Within HSE06 hybrid DFT, a germanium–germanium defect pair (GeSi–GeSi) in quartz (silicon dioxide) (#154) (charge -1, spin 1/2, about C1 symmetry, nucleus: O with 1 Si at 1.60 Å and 1 Ge at 1.75 Å, 3.31 Å from the atom with the most spin) (remark: this charge is never the stable one) is found to have an isotropic ¹⁷O hyperfine constant A_iso of -41.5 MHz, a uniaxial hyperfine constant b of the oxygen-17 nucleus (A∥ = a + 2b) of -2.03 MHz, a ¹⁷O quadrupole coupling constant of -6.64 MHz, an EFG asymmetry parameter η of 0.26, an atomic spin population (Voronoi partitioning) of 0.034 electrons and a s contribution to the site's PAW-sphere spin magnetisation of 0.004 electrons. Si on Hf's site next to interstitial O in monoclinic HfO2 (P21/c) (charge -1, spin 1/2, about C1 symmetry, nucleus: O with 3 Hf at 2.00 to 2.14 Å and 1 O at 2.26 Å, 3.64 Å from the atom with the most spin) was studied in r2SCAN on HSE06 geometries (remark: this charge is never the stable one; in a test radical the isotropic part was over 25% off the all-electron value), where its isotropic ¹⁷O hyperfine constant A_iso equals -8.34 MHz and its uniaxial hyperfine constant b of the oxygen-17 nucleus (A∥ = a + 2b) equals -7.40 MHz.